Calculated properties

Q: What does hybrid DFT (HSE06) give for CuMn2Sn2 in Pmma?
A: The enthalpy of formation is 0.0 eV per atom.

Task: estimate the MACE-MPA-0 (machine-learned potential) result for neutral V(Ga) in LaNiGa in P63/mmc (24 atoms per supercell, pure elements as reference).
Answer: formation energy 1.6 eV

Q: What does SG4 give for GeSi5C5Sn in Pm?
A: The electronic density of states near the Fermi level (within about 0.4 eV) is 0.083 states/eV per atom.

Task: estimate the PBEsol+DMFT result for RbCuFCl2 in I4/mcm.
Answer: maximum PM-phase persistent d-shell moment 0.891 Bohr magnetons and largest instantaneous d-electron local moment 0.952 Bohr magnetons

Task: estimate the HSE12 result for Ti2RhC(11-20) in R-3m (8.9 Å thick film).
Answer: calculated VBM–CBM gap 0.0 eV

Task: estimate the mTASK result for a neutral Pd-on-Sc antisite in ScCr2Pd9 in P4/mmm (48-atom cell) (remark: not the ground state; doubtful).
Answer: total spin magnetic moment of the cell 28.64 Bohr magnetons

Task: estimate the OFR2 result for La(Sr) (site 1 of 2) in Sr2Cu in Pnma (1-in-16 replacement).
Answer: electronic density of states near the Fermi level (within about 0.4 eV) 0.931 states/eV per atom

Q: What does HSE03 give for Sc3Zn4Al2(001) in C2/m (7.3 Å thick film)?
A: The electronic density of states near the Fermi level (within about 0.2 eV) is 0.520 states/eV per atom.

Q: What does DFT (LDA) give for Pb substituting for Hf in ScHfN2 in P4/mmm (1 in 8)?
A: The electronic density of states near the Fermi level (within about 0.4 eV) is 0.198 states/eV per atom.

Task: estimate the DFT (LDA) result for ZrAu2Al in Fm-3m (remark: doubtful: it includes the strain energy of another functional's geometry).
Answer: enthalpy of formation -0.6 eV per atom

Task: estimate the LAK result for the (110) surface of Cu2SiSeTe2 in Cmc21 (12.1 Å film) (remark: doubtful: it includes the strain energy of another functional's geometry).
Answer: surface formation energy 0.3 J m-2

Q: What does hybrid DFT (HSE06) give for Mn2Fe3Ni2(100) in C2/m (4.9 Å thick film) (remark: not the ground state)?
A: The electronic density of states near the Fermi level (within about 0.2 eV) is 0.311 states/eV per atom, the spin polarization near the Fermi level is -26.90 % and the maximum local spin moment is 3.674 Bohr magnetons.

Task: estimate the HISS result for Hf2AlN in R-3m.
Answer: electronic density of states near the Fermi level (within about 0.2 eV) 0.281 states/eV per atom and average Fermi velocity 6.452 10⁵ m/s

Q: What does LAK give for neutral V(Ir) in SrMg8Ir4 in I4/mmm (52 atoms per supercell, pure elements as reference) (remark: doubtful: it includes the strain energy of another functional's geometry)?
A: The formation energy is 2.1 eV.

Task: estimate the PBEsol+SOC result for LiEuPSe4 in Ama2.
Answer: electronic density of states near the Fermi level (within about 0.4 eV) 0.898 states/eV per atom, maximum local spin moment 6.525 Bohr magnetons and maximum absolute local orbital moment 0.318 Bohr magnetons

Q: What does hybrid DFT (HSE06) give for neutral As(P) (site 2 of 3) in Al6P3As2Sb in Cm (72-site supercell)?
A: The average outward breathing displacement of the defect's nearest neighbours is 0.061 Å and the largest displacement of a host atom is 0.067 Å.